crystal; space group; system; theory; remark; result
bare NiSi(010), in the setting Pnma, whose b is the shortest axis; -; "surface Si atom (bonded to 4 Ni and Si, and to C of the adsorbate; 0.2 Å above the adsorbate-free surface's top heavy atom; one of 2 alike) beside intact adsorbed NiCp2, coverage 0.89 per nm²"; PBEsol ΔSCF on r2SCAN+rVV10 geometries; "its lab check passed, but had no case like this; the thin slab distorts; the surface is metastable, as it has a lower form; partly dissociated, with a bond stretched by over 18%"; "Si 2p3/2 core-electron binding energy (CEBE) from EF on a scale anchored to one measured line 99.46 eV; Si 2p3/2 CLS relative to the substrate component -0.31 eV"
a-Al2O3 with a surface OH coverage of 7.2 per nm²; -; "H2 adsorbed on a full inhibitor layer of ethanethiol (bound by EtSH + OH* → C2H5S* + H2O; 4.5 per nm²), 1.11 nm² cell"; transition-state theory on optB88-vdW//r2SCAN+rVV10; "r2SCAN+rVV10 missed its lab check on layers' densities and losses; one patch of a glass that a learned potential made; the slab has a lower form"; "log10 of the first-order rate constant for molecular desorption in s⁻¹ at 150 °C 12.9; log10 of the first-order rate constant for molecular desorption in s⁻¹ at 250 °C 12.9; log10 of the first-order rate constant for molecular desorption in s⁻¹ at 350 °C 12.9; log10 of the first-order rate constant for molecular desorption in s⁻¹ at 450 °C 12.8"
La(Hf) substitutional point defect at the 180° domain wall with (100) wall plane in FE orthorhombic Pca2_1 HfO2; -; with the tetragonal pattern kept and the polar layers in register, charge -1, defect at (0, 0, 0) of the non-polar parent's cell, one defect per 51 Å² of wall, wall moving with oxygen staying in its cation tetrahedron; HSE06 on r2SCAN+rVV10 geometries; "not checked against measurements; depends on the cell's width"; barrier to domain-wall motion in the defect-free reference, same wall area 0.337 eV
InGaZnO4 quenched into the amorphous state at 270 K ps⁻¹; -; "O atom (of a hydroxyl; neighbours Ga at 1.87 Å (which has 4 O), In at 2.26 Å (6 O); H at 0.983 Å; 0.98 Å from the defect) at interstitial H (charge +1; as a hydroxyl; nearest metals Ga at 2.4 Å, Ga at 2.6 Å, In at 2.7 Å, In at 2.8 Å and Ga at 2.9 Å), 1 eV broadening, energy scale calibrated to ZnO's measured peak"; r2SCAN with half a core hole; "not checked against measurements; a learned potential made the glass"; "oxygen K-edge photoabsorption cross section at peak 1 of 2 0.82 Mb; σ_peak (O K-edge, 2nd of 2 peaks) 1.47 Mb"
one Rh adatom on free-standing monolayer 1H-MoS2 with two S vacancies, one per face at the closest possible separation, under 4% biaxial tensile strain; -; -; r2SCAN+rVV10; "not checked against measurements; may not be converged; leaving the opening costs more"; "trans-sheet penetration energy barrier measured from the as-landed position 0.41 eV; Eb for penetration through the sheet, from the most stable site 0.52 eV"
a-SiO2 with a surface OH coverage of 4.1 per nm²; -; reaction OH* + EtSH → SEt* + H2O (EtSH = ethanethiol), 1.45 nm² cell; ωB97M-V//r2SCAN+rVV10; "r2SCAN+rVV10 missed its lab check on barriers; one patch of a glass that a learned potential made; the slab has a lower form"; "ΔE‡ (from the adsorbed state) 1.83 eV; apparent barrier (transition state vs. separated reactants) 1.03 eV"
H-substituted ZnO (P63mc, O-site dopant fraction 6.25%, dopant concentration 2.6×10²¹ cm⁻³); -; periodic array of neutral dopants, at the undoped r2SCAN lattice, site symmetry 3m, no spin-orbit coupling; r²SCAN; "not checked against measurements; another form is close in energy, and other methods may prefer it"; electron–dopant scattering potential (rms matrix element × cell volume) for states 0.60 Å⁻¹ apart and 1.05 eV from the band edge 160 eV Å³
WSi2; No. 139; Co_W; RPBE on r2SCAN geometries; "not checked against measurements; may not be converged with the cell's size; the lone guest isn't fully relaxed"; solution energy of Co relative to bulk Co and bulk W 1.43 eV